{"formula": "BiCd2O6P", "sg": "Pnma", "xc": "r2SCAN", "density ρ [g/cm^3]": 6.50, "signed distance to the hull of all other phases (positive above) [meV atom⁻¹]": -16, "E_coh per atom [eV atom⁻¹]": 4.28}